Simulation summary

At the DFT (r2SCAN) level, TiNb2 (Fmmm, #69) shows a mass density of 7.28 g/cc, an energy above the convex hull of competing phases of 23 meV per atom, a cohesive energy Ec of 5.80 eV atom⁻¹ and a density of states at the Fermi level of 1.25 per eV per atom.

At the DFT (r2SCAN) level, ScZrTa2N4 (P-3m1) shows a mass density of 10.47 g/cc, an energy above the convex hull of competing phases of 82 meV per atom, a cohesive energy Ec of 7.28 eV atom⁻¹ and a density of states at the Fermi level of 0.37 per eV per atom.

At the DFT (r2SCAN) level, NbWSi4 (P4/mmm, #123) shows a mass density of 7.70 g/cc, an energy above the convex hull of competing phases of 51 meV per atom, a cohesive energy Ec of 5.88 eV atom⁻¹ and a density of states at the Fermi level of 0.20 per eV per atom.

At the r²SCAN+U+rVV10 level, MoF4 (I4/mmm, #139) shows a mass density of 4.56 g/cc and an energy above the convex hull of competing phases of 27 meV per atom.

At the DFT (LDA) level, SrGaSn (P63mc, #186) shows a mass density of 5.71 g/cc, an energy above the convex hull of competing phases of 29 meV per atom and a density of states at the Fermi level of 0.29 per eV per atom.

At the r²SCAN+rVV10 level, Na4CoGa3O8 (R-3m, #166) shows a mass density of 5.13 g/cc, an energy above the convex hull of competing phases of 8 meV per atom and a cohesive energy Ec of 4.56 eV atom⁻¹.

According to r²SCAN+U, CdMnFe4O8 (F-43m, #216) has a mass density of 5.34 g/cc and an energy above the convex hull of competing phases of 17 meV per atom.

According to DFT (r2SCAN), Be2B2O5 (Imm2) has a mass density of 3.13 g/cc, an energy above the convex hull of competing phases of 120 meV per atom and a cohesive energy Ec of 6.44 eV atom⁻¹.

At the DFT (r2SCAN) level, Na7BiMg2HgTeO12 (C2, #5) shows a mass density of 5.44 g/cc, an energy above the convex hull of competing phases of 28 meV per atom and a cohesive energy Ec of 3.82 eV atom⁻¹.

According to r²SCAN+rVV10, Ag3Sc7O12 (P-31m, #162) has a mass density of 4.76 g/cc, an energy above the convex hull of competing phases of 87 meV per atom and a cohesive energy Ec of 6.40 eV atom⁻¹.

According to DFT (r2SCAN), ZnAl2SiN4 (I-4, #82) has a mass density of 4.10 g/cc, an energy above the convex hull of competing phases of 37 meV per atom and a cohesive energy Ec of 5.32 eV atom⁻¹.

At the hybrid DFT (HSE06) level, NdDyBiO4I (P4mm, #99) shows a mass density of 7.71 g/cc and an energy above the convex hull of competing phases of 41 meV per atom.

According to r²SCAN+rVV10, DyBi (Fm-3m) has a mass density of 10.00 g/cc, an energy above the convex hull of competing phases of -271 meV per atom and a density of states at the Fermi level of 0.12 per eV per atom.

At the DFT (r2SCAN) level, Os2TaAl (Fm-3m) shows a mass density of 16.49 g/cc, an energy above the convex hull of competing phases of -185 meV per atom, a cohesive energy Ec of 7.60 eV atom⁻¹ and a density of states at the Fermi level of 0.03 per eV per atom.

At the DFT (PBEsol) level, Ge4S5 (P-3m1, #164) shows a mass density of 4.38 g/cc, an energy above the convex hull of competing phases of 39 meV per atom and a density of states at the Fermi level of 0.28 per eV per atom.

At the DFT (r2SCAN) level, Mg7AlTi16O32 (P-43m, #215) shows a mass density of 4.06 g/cc, an energy above the convex hull of competing phases of 12 meV per atom and a cohesive energy Ec of 6.35 eV atom⁻¹.

At the DFT (r2SCAN) level, SrPtTeO6 (P312) shows a mass density of 6.58 g/cc, an energy above the convex hull of competing phases of -58 meV per atom and a cohesive energy Ec of 4.54 eV atom⁻¹.

At the r²SCAN+rVV10 level, CuAsS2 (R-3, #148) shows a mass density of 4.18 g/cc, an energy above the convex hull of competing phases of 109 meV per atom and a cohesive energy Ec of 3.50 eV atom⁻¹.

According to DFT (r2SCAN), Ta8MoGa2Sn (C2/c, #15) has a mass density of 14.28 g/cc, an energy above the convex hull of competing phases of 89 meV per atom, a cohesive energy Ec of 6.65 eV atom⁻¹ and a density of states at the Fermi level of 0.94 per eV per atom.

According to DFT (r2SCAN), HfTiO4 (I-4m2, #119) has a mass density of 6.33 g/cc, an energy above the convex hull of competing phases of 46 meV per atom and a cohesive energy Ec of 7.25 eV atom⁻¹. In the lab, HfTiO4 (Pbcn) shows a density of 7.21 g/cm³.

At the DFT (r2SCAN) level, ScZr2N3 (Pnnm, #58) shows a mass density of 6.31 g/cc, an energy above the convex hull of competing phases of -4 meV per atom, a cohesive energy Ec of 7.02 eV atom⁻¹ and a density of states at the Fermi level of 0.14 per eV per atom.

According to DFT (r2SCAN), Y2AlTeSeBr3Cl2 (C2) has a mass density of 3.54 g/cc, an energy above the convex hull of competing phases of 27 meV per atom and a cohesive energy Ec of 4.22 eV atom⁻¹.

At the r²SCAN+rVV10 level, InGeI3 (R3c, #161) shows a mass density of 4.75 g/cc, an energy above the convex hull of competing phases of 156 meV per atom and a cohesive energy Ec of 2.53 eV atom⁻¹.

At the r²SCAN+rVV10 level, MgTe9 (C2, #5) shows a mass density of 5.84 g/cc and a cohesive energy Ec of 2.60 eV atom⁻¹.

At the r²SCAN+rVV10 level, TmMgAgSb2 (P3m1, #156) shows a mass density of 7.07 g/cc and an energy above the convex hull of competing phases of 30 meV per atom.

According to r²SCAN+rVV10, BaSn2Te3 (P-3m1, #164) has a mass density of 5.89 g/cc, an energy above the convex hull of competing phases of 62 meV per atom and a cohesive energy Ec of 3.61 eV atom⁻¹.

At the r²SCAN+rVV10 level, KLaSe2 (R-3m, #166) shows a mass density of 4.38 g/cc, an energy above the convex hull of competing phases of -104 meV per atom and a cohesive energy Ec of 4.74 eV atom⁻¹.

According to r²SCAN+rVV10, Ge2Te3 (P63/mcm, #193) (spin-paired calculation) has a mass density of 5.17 g/cc and a cohesive energy Ec of 3.14 eV atom⁻¹.

According to r²SCAN+rVV10, Mg8Ru5Os3B32 (Pm, #6) has a mass density of 5.98 g/cc, an energy above the convex hull of competing phases of 49 meV per atom, a cohesive energy Ec of 5.93 eV atom⁻¹ and a density of states at the Fermi level of 0.28 per eV per atom.

At the DFT (r2SCAN) level, Ni3Be3P (R3m, #160) shows a mass density of 5.68 g/cc, a cohesive energy Ec of 4.53 eV atom⁻¹ and a density of states at the Fermi level of 0.293 per eV per atom.

At the r²SCAN+rVV10 level, CoZnGa2 (I4/mmm, #139) (spin-paired calculation) shows a mass density of 8.51 g/cc, a cohesive energy Ec of 3.20 eV atom⁻¹ and a density of states at the Fermi level of 0.257 per eV per atom.

At the DFT (r2SCAN) level, BaIr2BeB (I4mm, #107) shows a mass density of 9.62 g/cc, an energy above the convex hull of competing phases of -4 meV per atom, a cohesive energy Ec of 5.81 eV atom⁻¹ and a density of states at the Fermi level of 0.25 per eV per atom.